DFT results

Crystal & Space group & Method & Remark & Computed minimum direct band gap [eV] \\
\hline
Na₂LaPrS₄ & P2/m & HSE06 & 4f levels left out & 3.18 \\